DFT results

crystal & space group & system & theory & remark & result \\
\hline
cubic Y2O3 & Ia-3 & Al on Y's site next to Al on Y's site, charge -1, spin 1/2, on the Y site with 6 O at a mean 2.28 Å and the Y site with 6 O at a mean 2.28 Å, about C1 symmetry, nucleus: O with 1 Al at 1.86 Å and 3 Y at 2.37 to 2.40 Å, 2.4 Å from the atom with the most spin & PBEsol on HSE06 geometries & - & isotropic ¹⁷O hyperfine coupling a -19.7 MHz; axial ¹⁷O hyperfine coupling b (A∥ = a + 2b) -1.63 MHz; quadrupole coupling eQVzz/h of ¹⁷O -1.95 MHz; net spin on the atom (in its Voronoi cell) 0.043 electrons \\
(101) surface of α-cristobalite SiO$_{2}$ with 4.9 Q³ silanols/nm² & - & band of the skeletal bend at O bonded to C and Hf (mixed with the skeletal bend at Hf bonded to two Cl and four O; one mode per cell) at the reacting site after the step O-HfCl3* + HCOOH → O-HfCl2(O2CH)* + HCl (earlier: HfCl4 binds at O-H and loses Cl as HCl), simulation cell of 1.6 nm² & rev-vdW-DF2 & such values missed their lab check in r2SCAN+rVV10; the product may have lower forms & harmonic wavenumber 807 cm-1 \\
C$_{2}$H$_{5}$* on Rh(100) & - & - & rev-vdW-DF2 & - & shortest bond from adsorbate C to surface Rh 2.09 Å; shortest bond from adsorbate H to surface Rh 1.89 Å; longest C-H bond length within the adsorbate 1.16 Å; C-C bond length within the adsorbate 1.52 Å \\
monoclinic HfO2 & P21/c & Mg on Hf's site next to Si on Hf's site, charge -1, spin 1/2, about C1 symmetry, nucleus: Hf with 7 O at 2.03 to 2.33 Å, 3.51 Å from the atom with the most spin & r²SCAN on HSE06 geometries & this charge is never the stable one & net spin on the atom (in its Voronoi cell) -0.001 electrons \\
bare Ta(110) substrate & - & ordered monolayer of the amine C10H6F17N (R-NH2 → RNH2*, R = 1H,1H,2H,2H-perfluorodecyl), molecular coverage 3.26 nm⁻², 1 per periodic cell & rev-vdW-DF2 & - & number of gauche bonds in the tails 0 per cell; mean number of bonds to the surface 1 per molecule; bond length from the molecule's N to the surface's Ta 2.34 Å \\
bilayer of GaSe-type GaInS2 (S-In-Ga-S from the bottom) on HfSe2 sliding from AbC AccA to AbC BaaB stacking & - & anion positions in capital letters, lowest plane first, strained to remove the lattice mismatch & r²SCAN+rVV10 & not checked against measurements & interlayer binding energy (in AbC AccA stacking) 16.39 meV/Å²; sliding barrier (out of AbC AccA stacking) 19.98 meV per unit cell; sliding barrier per area (out of AbC AccA stacking) 1.660 meV/Å²; sliding barrier (out of AbC BaaB stacking) 8.08 meV per unit cell \\
MoSi$_{2}$ & I4/mmm & vacancy-mediated migration of La, Si-site substitutional–vacancy pair, vacancy also on the Si site & r²SCAN & this method missed its lab check; may not be converged with the cell's size & activation energy of diffusion at a fixed vacancy concentration -0.51 eV \\
amorphous In-Ga oxide (In:Ga = 1:1) & - & O atom (bonded to 1 In and 2 Ga; 3.01 Å from the defect) at an O vacancy with one H 4.3 Å away (charge -1; as H on metal; the missing O was bonded to 1 In and 2 Ga; the metals nearest to the vacant site are Ga at 1.6 Å, Ga at 1.7 Å, In at 1.8 Å, Ga at 2.7 Å and Ga at 4.2 Å) & LAK on r²SCAN geometries & such values missed their lab check; a learned potential made the glass; metals trap two of the electrons, and in HSE06 such forms are almost never as stable as charge +1 & quadrupole coupling C_Q of ¹⁷O 5.18 MHz \\
reaction AlH(N(CH3)3)* → Al(N(CH3)3)* + H* on Al-terminated D023-ZrAl3(110) & - & - & RPBE//rev-vdW-DF2 & - & activation barrier from the adsorbed reactant 0.34 eV \\
bare Cu(100) substrate & - & ordered monolayer of the amine C6H7N (R-NH2 → RNH2*, R = phenyl), molecular coverage 3.94 nm⁻², 2 per periodic cell & rev-vdW-DF2 & not every molecule is bonded to the surface & mean number of bonds to the surface 0.5 per molecule; bond length from the molecule's N to the surface's Cu 2.17 Å \\
V_O filled by one H in amorphous In-Sn-O, In:Sn = 5:1 & - & mean across sites, E$_{F}$ at CBM, reservoirs ½O$_{2}$ and ½H$_{2}$ & DD-PBE0 & a learned potential made the glass; not checked against measurements & formation energy (charge +1) 2.72 eV \\
polar orthorhombic ZrO$_{2}$ (No. 29) with 3.12% of the anions replaced by N and 1.56% of the O sites vacant to balance charge & - & (001) film at 0% biaxial strain (Zr$_{32}$O$_{61}$N$_{2}$ cell), homogeneous reversal with exchange of polar and spacer layer roles & r²SCAN+rVV10 & - & mean travel of the anions relative to the cations 0.546 Å; effective charge of an anion over its travel -2.00 e \\